Simulation summary

PBE0-D3(BJ)/SMD//B3LYP-D4 with 12 explicit outer waters predicts that the aqueous-phase conversion of [Au(NH2OH)(H2O)]⁺ to [Au(NH2OH)(OH)] with release of H⁺ (ligand, in any protonation state: hydroxylamine) (remark: the same calculation in ωB97M-V/SMD missed its lab check; the method's mean absolute error on like measurements is 2.2 log units) has a pK_a at 25 °C of 5.0.
HSE06 gives a Ca-on-Hf substitution in monoclinic hafnia (remark: a charge may not be stable; a further charge may be stable) a most positive stable charge state of 1 e.
HSE06 at r2SCAN's lattice predicts that Sc on Al's site next to Si on Al's site in wurtzite AlN (P63mc) (charge +1, C1 symmetry) has an average Si–N bond length over 4 bonds to the defect Si of 1.770 Å.
r2SCAN predicts that a Co-on-Ti substitution in rutile (titania) (total spin moment of 2 μB in the +1 charge state and 1 μB in the 0 charge state) (remark: one charge is never the lowest (negative U); the same atoms are lower as another defect; one charge would lose its carrier to a band; depends on the cell's size; from an extrapolated curve; such values missed their lab check) has a Franck–Condon shift d_FC in charge state +1, from the geometry of charge state 0 of 0.62 eV and a dimensionless Huang–Rhys coupling constant S for the defect relaxing in charge state +1 from its charge 0 geometry of 19.
RPBE + harmonic transition-state theory on rescaled rev-vdW-DF2 geometries and vibrations gives S migration at Mo(111) (toward the bulk) (1.9 sulfur atoms per square nanometre, from its most stable site on the surface to its most stable site 2.15 to 4.3 Å down) (remark: not checked against measurements; the saddle leads to a state with a displaced host atom) a log10 k (k in s⁻¹) at 200 °C of -57.0, a log10 k (k in s⁻¹) at 300 °C of -44.9 and a log10 k (k in s⁻¹) at 400 °C of -36.4.
LAK on r2SCAN geometries gives an O atom (bonded to 3 Ga; 2.79 Å from the defect) at interstitial H (charge -1; as a hydroxyl; nearest metals Ga at 2.4 Å, Ga at 2.5 Å, In at 2.6 Å, Ga at 3.0 Å and Ga at 3.1 Å) in amorphous In-Ga mixed oxide with a molar In-to-Ga ratio of 1:5 (remark: such values missed their lab check; a learned potential made the glass; metals trap two of the electrons, and in HSE06 such forms are almost never as stable as charge +1) a ¹⁷O C_Q of 5.74 MHz.
HSE06+D3(BJ) predicts that an O dangling bond (backed by one Si) with added H near the interface of amorphous SiO2 on monolayer MoS2 (z = 0.5 Å into amorphous SiO2, with z = 0 at interface 1) (remark: one site in one model; includes a wider rearrangement of the stack; a lower structure may be missing; this method missed its lab check) has a binding energy (positive if bound) relative to interstitial H 5.1 Å into the amorphous SiO2 (Fermi level at the VBM of monolayer MoS2) of 1.25 eV and a binding energy (positive if bound) relative to interstitial H 5.1 Å into the amorphous SiO2 (Fermi level at mid-gap of monolayer MoS2) of 3.37 eV.
r2SCAN+rVV10 gives the ligand transfer O* + Hacnac → O-H* + acnac* (acnac = 4-iminopent-2-en-2-olate), which hands acnac to a top Mg atom (originally bonded to 5 O) on clean MgO(100) (1.41 nm² slab cell) a net Bader charge on the reacting Mg atom at the saddle point of 1.74 e, a net Bader charge on the reacting O atom at the saddle point of -1.62 e, a net Bader charge on the reacting H atom at the saddle point of 0.56 e and a net Bader charge on the reacting N atom at the saddle point of -1.39 e.
HSE06 ΔSCF on r2SCAN+rVV10 geometries gives a surface Zn atom (bonded to 3 O, and to O of the adsorbate; 1.4 Å below the adsorbate-free surface's top heavy atom) beside the adsorbed product of the step OH* + EtOH → OEt* + H2O on hydroxylated wurtzite ZnO(0001), with 5.6 bridging OH per nm² (coverage 0.92 per nm²) (remark: the slab has an unscreened polarization field; the slab's own field lowers the top's lines by roughly 0.2 eV against the substrate's; the product may have lower forms) a zinc 2p3/2 core-electron binding energy shift (ΔCEBE) from the same level in the substrate of 0.35 eV.
r2SCAN on HSE06 geometries predicts that a defect pair of a W-on-In substitution and a N-on-O substitution in monoclinic IGZO (P2/m) (Ga and Zn ordered in rows, charge +1, spin 1/2, on the In site with 6 O at a mean 2.19 Å and the O site with 1 Ga and 3 In at a mean 2.15 Å, about Cs symmetry, nucleus: Ga with 4 O at 1.88 to 2.08 Å and 1 N at 2.04 Å, 3.48 Å from the atom with the most spin) (remark: sensitive to the k-mesh; rough, as it's sensitive to the k-mesh; the isotropic part lacks core polarization; in a test radical the isotropic part was over 25% off the all-electron value) has a ⁶⁹Ga isotropic hyperfine coupling of 4.28 MHz and a Ga-69 dipolar hyperfine constant A_dip (A∥ = A_iso + 2A_dip) of -0.52 MHz.
r2SCAN+rVV10 gives the reaction O-SiH2(NEt2)* + OH → O-SiH(NEt2)(OH)* + H (ligand's substitution by a radical; following O-H* + SiH2(NEt2)2 → O-SiH2(NEt2)* + HNEt2; the grafted Si is bonded to one O of the surface) on α-cristobalite SiO2(101) with single silanols (one OH per surface Si) at 4.9 per nm² (in-plane supercell area 1.63 nm²) (remark: not checked against measurements; includes a rearrangement after desorption) a desorption energy of the volatile product of -0.14 eV.
PBEsol on r2SCAN geometries predicts that the Zn interstitial in hexagonal zirconium (P63/mmc) (remark: not checked against measurements) has a Zn defect formation energy (reference: elemental bulk Zn) of 1.67 eV.